Simulation summary

With MACE-MPA-0 (machine-learned potential), we obtain for Fe substituting for Pd (site 1 of 3) in Pd3CuSe6 [R3] (1 in 12) a substitution energy of 0.20 eV. With r2SCAN, we obtain for B_Si (site 3 of 5) in Ta3Si5C8 [Pm] (1 in 10) a substitution energy of 1.30 eV. Calculations on Cu substituting for Ta in L12 TaCo3 [Pm-3m] (1 in 8) with N12 (remark: doubtful: it includes the strain energy of another functional's geometry) yield a substitution energy of 3.01 eV. Calculations on Se_Cl (site 2 of 2) in HgTi2Cl4 [P-1] (1 in 16) with LDA (remark: doubtful: it includes the strain energy of another functional's geometry) yield a substitution energy of 1.55 eV. Calculations on Cs_Sr (3-fold site) in Sr2ZnAsBi [P-1] (1 in 12) with HSE06 yield a substitution energy of 2.63 eV. With LDA, we obtain for In_Si in Mo4C3Si [Pmm2] (1 in 4) (remark: doubtful: it includes the strain energy of another functional's geometry) a substitution energy of 4.48 eV. With r2SCAN, we obtain for S_O (site 1 of 6) in Zr3Y4O12 [P-1] (1 in 24) a substitution energy of 3.58 eV. With r2SCAN, we obtain for Ta substituting for Cu in Cu2ZnGeTe4 [I-42m] (1 in 8) a substitution energy of 2.09 eV. Calculations on Zn_Ge in Mo4VGeSi2 [C2/c] (1 in 4) with MACE-MPA-0 (machine-learned potential) yield a substitution energy of -0.16 eV. Calculations on Au_Ag (site 2 of 3) in Ag5Pd3 [Cmmm] (1 in 20) with PBEsol yield a substitution energy of -0.17 eV. With r2SCAN, we obtain for Ge_In in InZnCo2Ir2Ti2 [P-4m2] (1 in 4) a substitution energy of -0.76 eV. With r2SCAN, we obtain for As_Nb in delta′-niobium nitride [P6_3/mmc] (1 in 24) a substitution energy of 5.55 eV. Calculations on Pt_Ag (14-fold site) in Ag3PdLa4 [P4/mmm] (1 in 12) with PET-OMAD-S (machine-learned potential) yield a substitution energy of -1.80 eV. With r2SCAN, we obtain for Zn_Na in BeNaAs [P6_3/mmc] (1 in 8) a substitution energy of 2.41 eV. With r2SCAN, we obtain for Ti substituting for Ga (site 1 of 2) in hexagonal Ga2S3 [P61] (1 in 12) a substitution energy of -1.11 eV. Calculations on S_As (site 1 of 4) in In4CdAs4Se [R3m] (1 in 16) with vdW-DF2 (remark: doubtful: it includes the strain energy of another functional's geometry) yield a substitution energy of -0.93 eV. Calculations on Al_Sn in zinc tin antimonide [I-42d] (1 in 8) with r2SCAN yield a substitution energy of -0.16 eV. With PET-OMat-S (machine-learned potential), we obtain for Lu substituting for Pd in PdSe2 [Pa-3] (1 in 8) a substitution energy of -2.32 eV. With PBEsol, we obtain for Bi_Si in InCuSiO4 [Imma] (1 in 6) a substitution energy of 4.11 eV. Calculations on Cd substituting for W in D019 WIr3 [P63/mmc] (1 in 6) with r2SCAN+rVV10 yield a substitution energy of 1.55 eV. With rVV10, we obtain for Lu_Ca in Bi2Ca2Se5 [P-3m1] (1 in 8) a substitution energy of 0.72 eV. With r2SCAN, we obtain for P_S in ordered Cd0.5Zn0.5S0.5Se0.5 [P-4m2] (1 in 8) a substitution energy of 2.43 eV. With MS-PBEl, we obtain for Zn_Ni in cubic strontium nickelate (1 in 8) (remark: doubtful: it includes the strain energy of another functional's geometry) a substitution energy of 0.08 eV. Calculations on Pd_Rh in Sn2RhLa [R-3m] (1 in 8) with r2SCAN+rVV10 yield a substitution energy of -0.21 eV.